According to r2SCAN meta-GGA, tetragonal NdMnGe (P4/nmm, tetragonal) has an elastic tensor component C11 of 149 GPa, an elastic tensor component C12 of 31.6 GPa, an elastic tensor component C13 of 47.9 GPa, an elastic tensor component C33 of 132 GPa, an elastic tensor component C44 of 54.2 GPa and an elastic tensor component C66 of 64.6 GPa.

According to r2SCAN meta-GGA, Mn2Ga (I4/mmm) (remark: With all its spins parallel, the crystal lies 23 meV per spin above this order in r2SCAN, which is far more than in the model. So its spins don't follow the model, and none of these values can be relied on) has a mean atomic spin moment of manganese including its induced spin density of 3.62 Bohr magnetons.